First-principles data

compound; space group; system; theory; remark; isotropic hyperfine interaction with the oxygen-17 nucleus [MHz]; anisotropic ¹⁷O hyperfine coupling constant b (A∥ = a + 2b) [MHz]
monoclinic HfO2; P21/c; F on O's site next to Mg on Hf's site, charge 0, spin 1/2, on the O site with 3 Hf at a mean 2.08 Å, about C1 symmetry, nucleus: O with 2 Hf at 2.00 to 2.01 Å and 1 Mg at 2.13 Å, 2.72 Å from the atom with the most spin; r2SCAN on HSE06 geometries; "this charge is never the stable one; in a test radical the isotropic part was over 25% off the all-electron value"; -10.3; -10.3